Q: What does DFT-r2SCAN give for rhombohedral Hf₃CO₄ (space group R-3m, #166)?
A: The enthalpy of formation is -2.97 eV per atom.

Q: What does DFT-r2SCAN give for rhombohedral K₂FeIO₆ (space group R-3m, #166)?
A: The enthalpy of formation is -1.21 eV per atom.

Task: estimate the r²SCAN+U result for orthorhombic potassium manganese fluoride (K₂Mn₃F₁₂) (space group C222, #21).
Answer: enthalpy of formation -2.79 eV per atom

Task: estimate the r²SCAN+rVV10 result for tetragonal rubidium scandium aluminum fluoride (Rb₂ScAlF₈) (space group I4/mmm, #139).
Answer: enthalpy of formation -3.79 eV per atom

Q: What does DFT-r2SCAN give for orthorhombic vanadium cobalt germanide (VCoGe) (space group Pnma, #62)?
A: The enthalpy of formation is -0.27 eV per atom.

Task: estimate the r²SCAN+rVV10 result for PbAl2S4 (space group I422).
Answer: enthalpy of formation -1.10 eV per atom

Task: estimate the DFT-r2SCAN result for rhombohedral strontium lead titanium oxide (SrPbTi₂O₆) (space group R3, #146).
Answer: enthalpy of formation -2.99 eV per atom

Task: estimate the DFT-r2SCAN result for tetragonal technetium aluminum silicide (Tc₂AlSi) (space group P4mm, #99).
Answer: enthalpy of formation -0.43 eV per atom

Q: What does DFT-r2SCAN give for LuPdPb (space group P63mc)?
A: The enthalpy of formation is -0.68 eV per atom.

Q: What does DFT-r2SCAN give for orthorhombic scandium ruthenium silicide (ScRu₂Si₂) (space group Pbcm, #57) (NM calculation)?
A: The enthalpy of formation is -0.85 eV per atom.

Task: estimate the DFT-PBE result for orthorhombic cesium magnesium aluminum fluoride (CsMgAlF₆) (space group Imma, #74).
Answer: enthalpy of formation -3.44 eV per atom

Task: estimate the DFT-r2SCAN result for CuCo2(CN)3 (space group Cmc21).
Answer: enthalpy of formation 0.44 eV per atom

Task: estimate the r²SCAN+U result for Li2CoInO4 (space group P4122).
Answer: enthalpy of formation -1.80 eV per atom

Task: estimate the r²SCAN+rVV10 result for HgIn2Te2 (space group C2/m).
Answer: enthalpy of formation -0.25 eV per atom

Task: estimate the DFT-r2SCAN result for NaPd2H2 (space group R-3m).
Answer: enthalpy of formation -0.20 eV per atom

Task: estimate the DFT-r2SCAN result for cubic tin fluoride (SnF₃) (space group Pm-3m, #221) (NM calculation).
Answer: enthalpy of formation -2.43 eV per atom